{"compound": "NOIF4", "space_group": "I4cm, tetragonal", "system": "under 3 GPa", "method": "SCAN+rVV10", "volume [Å^3/atom]": 13.9}
{"compound": "BaSrCuGe", "space_group": "R3m, rhombohedral", "method": "r2SCAN+SOC", "volume [Å^3/atom]": 35.6}
{"compound": "ZnSb2", "space_group": "Pna21", "method": "HSE06", "volume [Å^3/atom]": 31.5}
{"compound": "Hf3ZrC4", "space_group": "Pm-3m, cubic", "method": "PET-OMAD-S (machine-learned potential)", "volume [Å^3/atom]": 12.4}
{"compound": "InPdF3", "space_group": "Pm-3m, cubic", "method": "LDA", "volume [Å^3/atom]": 14.6}
{"compound": "Hf2Nb2Zn", "space_group": "I4/mmm", "method": "HSE06", "volume [Å^3/atom]": 19.0}
{"compound": "In4BAs3Sb2", "space_group": "Cm, monoclinic", "method": "r2SCAN", "volume [Å^3/atom]": 27.4}
{"compound": "MgZn5", "space_group": "P-6m2, hexagonal", "method": "mBEEF", "volume [Å^3/atom]": 15.8}
{"compound": "K6OTe2", "space_group": "Fm-3m, cubic", "method": "r2SCAN+D3(BJ)-ATM", "volume [Å^3/atom]": 32.7}
{"compound": "Zn3Al", "space_group": "R-3m", "method": "HSE06", "volume [Å^3/atom]": 15.5}
{"compound": "Nb2Co3Rh3", "space_group": "Fmmm, orthorhombic", "method": "PET-OMat-S (machine-learned potential)", "volume [Å^3/atom]": 13.6}
{"compound": "Mg2SiS4", "space_group": "I-42m, tetragonal", "method": "SevenNet-0+D3(BJ) (machine-learned potential)", "volume [Å^3/atom]": 22.4}
{"compound": "Ta2VMnCo2", "space_group": "C2/m, monoclinic", "method": "PBEsol", "volume [Å^3/atom]": 12.9}
{"compound": "Ag3BiS4", "space_group": "I-42m, tetragonal", "method": "PBEsol", "volume [Å^3/atom]": 24.0}
{"compound": "TaNbWRu", "space_group": "P4mm, tetragonal", "method": "HSE06", "volume [Å^3/atom]": 16.2}
{"compound": "Sc3Ru2Al", "space_group": "P4/mmm, tetragonal", "method": "HSE06", "volume [Å^3/atom]": 17.4}
{"compound": "cubic perovskite CsMgCl3", "system": "under 2 GPa", "method": "PET-MAD-S 1.6 (machine-learned potential)", "volume [Å^3/atom]": 24.8}
{"compound": "ZrMnCoGe", "space_group": "F-43m, cubic", "system": "(001) plane strained biaxially by +1.5%", "method": "PBEsol", "volume [Å^3/atom]": 13.5}
{"compound": "NbW2VC4", "space_group": "Cmm2, orthorhombic", "method": "HSE12s+SOC", "volume [Å^3/atom]": 10.2}
{"compound": "MgZn2S3", "space_group": "P3m1", "system": "at 1 GPa", "method": "PET-OMAD-S (machine-learned potential)", "volume [Å^3/atom]": 20.0}
{"compound": "BeCu2GeSe4", "space_group": "I-42m, tetragonal", "method": "vdW-DF3-opt2", "volume [Å^3/atom]": 20.4}
{"compound": "Ca3AlO", "space_group": "Pm-3m", "method": "PBEsol", "volume [Å^3/atom]": 21.9}
{"compound": "Rb2K2OBr2", "space_group": "I4/mmm", "method": "PBEsol", "volume [Å^3/atom]": 32.5}
{"compound": "NaAuCdS2", "space_group": "P3m1, trigonal", "method": "PET-OMat-S (machine-learned potential)", "volume [Å^3/atom]": 23.2}
{"compound": "tetragonal TmAgTe2", "method": "r2SCAN", "volume [Å^3/atom]": 29.6}
{"compound": "Si3P4", "space_group": "Fd-3m, cubic", "method": "HSE06", "volume [Å^3/atom]": 16.9}
{"compound": "BaPtP", "space_group": "P-6m2, hexagonal", "method": "PBEsol", "volume [Å^3/atom]": 23.5}
{"compound": "InGaAl4P2Bi4", "space_group": "Cm", "method": "PET-OMat-S (machine-learned potential)", "volume [Å^3/atom]": 29.7}
{"compound": "BeGeAs2", "space_group": "I-42d, tetragonal", "method": "r2SCAN0", "volume [Å^3/atom]": 19.4}
{"compound": "MgNaN", "space_group": "Ama2, orthorhombic", "method": "vdW-DF3-opt1", "volume [Å^3/atom]": 16.8}
{"compound": "CsNaHgTe2", "space_group": "I-4m2, tetragonal", "method": "WC", "volume [Å^3/atom]": 34.7}
{"compound": "SrLaAu2P2", "space_group": "P-3m1, trigonal", "system": "under uniaxial strain of -1.2% in the [11-20] direction", "method": "PET-OMAD-S (machine-learned potential)", "volume [Å^3/atom]": 22.1}